scalar-relativistic CCSD(T) run on an isolated pair of neutral Se and Ru atoms, lowest electronic state found, relative to the separate atoms (remark: not checked against measurements) finished: potential energy of interaction with the atoms 1 Å apart = 171.1 eV, potential energy of interaction with the atoms 1.1 Å apart = 106.6 eV, potential energy of interaction with the atoms 1.2 Å apart = 65.45 eV, potential energy of interaction with the atoms 1.3 Å apart = 39.47 eV, potential energy of interaction with the atoms 1.4 Å apart = 23.14 eV, potential energy of interaction with the atoms 1.5 Å apart = 12.82 eV
transition-state theory on r²SCAN+rVV10 run on amorphous HfO2 surface with an OH density of 6.7 nm⁻², reaction C3H7Cl2OSi* + H* → C3H8Cl2OSi at a full inhibitor layer of trichloro(propyl)silane (bound by Si(nPr)Cl3 + H* → SiC3H7Cl2* + HCl; 2.5 per nm²), 1.19 nm² cell (remark: this method missed its lab check on layers' densities and losses; one patch of a glass that a learned potential made; the loss may only thin the layer) finished: log10 of net reaction events per site per second at 150 °C, disregarding competing reactions = -11.1, log10 of net reaction events per site per second at 250 °C, disregarding competing reactions = -5.4, log10 of net reaction events per site per second at 350 °C, disregarding competing reactions = -1.5, log10 of net reaction events per site per second at 450 °C, disregarding competing reactions = 1.3
r2SCAN run on sinoite (disilicon dinitride oxide), hydrogen-vacancy pair (H_i–V_O), in its lowest form at each charge (remark: the supercell may bias an open shell's anisotropy; not checked against measurements) finished: algebraically smallest eigenvalue of Pij, the elastic dipole tensor, in the -2 charge state with EF at the valence-band edge (positive if the crystal expands) = -4.7 eV, middle principal elastic dipole moment at charge -2, Fermi level at VBM (sign convention: positive expands the crystal) = 4.2 eV, elastic dipole tensor, max. principal value (q = -2, EF at VBM, > 0 for expansion) = 7.4 eV
r²SCAN+rVV10 run on clean Si(001)-2×1, strained by −3.0% in its plane, neutral C atom on Si's site, 2.22 nm² cell (remark: includes a rearrangement of the surface) finished: mean length of the C atom's bonds to the host (in the third atomic layer (under a dimer row)) = 1.94 Å
transition-state theory on r²SCAN+rVV10 run on amorphous InGaZnO4 surface with an OH density of 6.9 nm⁻², reaction O-H* + HfCl4 → O-HfCl3* + HCl, 1.16 nm² cell, gas at 10 Pa (remark: not checked against measurements; one patch of a glass that a learned potential made; the slab has a lower form) finished: Arrhenius activation energy for desorption of the gaseous product at 250 °C = 0.42 eV, log10 A (s⁻¹) for desorption of the gaseous product at 250 °C = 15.2, log10(k_des/s⁻¹) of the gaseous product at 250 °C = 11.1
LDA run on wurtzite-structure AlN containing 4.17 at.% lithium and 8.33 at.% titanium relative to total cations, stress-free, one quasi-random Al42Ti4Li2N48 cell finished: stiffened longitudinal acoustic velocity along c = 10.10 km s⁻¹
r2SCAN run on hexagonal tantalum disilicide (P6222, hexagonal), tantalum vacancy migration, self-diffusion finished: ground-state relaxation volume = -4.4 Å3, V_rel (saddle point) = 4.2 Å3
ωB97M-V/SMD//B3LYP-D4 run on second intermediate in the aqueous cleavage of the Si-N bond of Si(OSiH3)2(NH2)-NHSiH3 (a cluster model of silicon oxynitride) by water, 3 further explicit waters, in pure water, associative path; at this point: adduct finished: Wiberg bond index (WBI) for the Si-N bond to the departing group = 0.36, net atomic charge of the silicon centre from intrinsic atomic orbitals = 1.81 e, IAO partial charge of the leaving nitrogen atom = -0.93 e
RPBE//r²SCAN+rVV10 run on Br-substituted bixbyite In2O3(111) (initially bare, 0.6 O nm⁻² replaced, 2 Br for each), reaction O(surface) + 2 HBr(g) → 2 Br(surface) + H2O(g), 1.78 nm² cell (remark: not checked against measurements) finished: coverage-averaged reaction energy, 0 → this coverage = -2.53 eV
ωB97M-V/SMD//B3LYP-D4 run on aqueous-phase scission of the silicon–oxygen bond in Si(OSiH3)3-OH (a molecular model for SiO2) by HCl, 3 further explicit waters, etchant at 1 mol/L, its parts already together, an alternative to the lowest path found, associative path (remark: this method missed its lab check) finished: largest free energy barrier at 25 °C measured from the reactants or any preceding minimum = 79.6 kJ/mol
PBE0-D3(BJ)//ωB97X-D3(BJ) run on electron-induced heterolytic cleavage TiF3(OH) → TiF2(OH)⁺ + F⁻ in the gas phase (remark: not checked against measurements) finished: thermochemical onset at 0 K = 11.00 eV
LDA run on rutile-structured TiO2 with 2 yttrium substituted for titanium and 1 missing oxygen atom per 8 formula units, lowest arrangement found, (101) film clamped to the lattice of SnO2, space group P1, the ideal rutile cell's axes (remark: not checked against measurements) finished: length of lattice vector a = 4.741 Å, b-axis length = 4.733 Å, c = 3.098 Å, volume per f.u. = 34.57 Å3, greatest deviation of any interaxial angle from 90° = 5.9 deg